Task: estimate the EAM (force field) result for ZrTaAl intermetallic (P63/mmc, #194).
Answer: bulk modulus 111 GPa

Task: estimate the SCAN result for MoRu3 intermetallic (Pmm2, #25) (+2% [010] uniaxial strain).
Answer: calculated band gap 0.00 eV

Q: What does MACE-MPA-0 (machine-learned potential) give for CaNi2AlAs (calcium nickel aluminum arsenide) (I-4m2, #119)?
A: The volume is 16.8 Å³ per atom.

Q: What does RPA@r2SCAN give for ZrIn2Ga (I4/mmm)?
A: The formation energy is -0.38 eV per atom.

Q: What does r2SCAN give for Mg6Pd2AlGa (Pmm2) (+1% uniaxial strain along [010], other dimensions held)?
A: The density of states within about 0.2 eV of the Fermi level is 0.345 states/eV per atom and the uniaxial stress, positive in tension is 0.958 GPa.

Q: What does r2SCAN+D4 give for C8H10N14O4 (P-1, #2) ((001) biaxial strain, ε = -2%)?
A: The hole mass (harmonic mean over directions) is 1.663 m_e.

Task: estimate the PET-OMat-S (machine-learned potential) result for Ti3HfCN3 (P4/mmm, #123) (+1.5% [110] uniaxial strain).
Answer: volume 10.5 Å³ per atom

Task: estimate the PBEsol+DMFT result for CMn2 (P-3m1, #164).
Answer: largest lasting moment of a d shell in the paramagnet 1.934 μB and largest instantaneous moment of a d shell 2.636 μB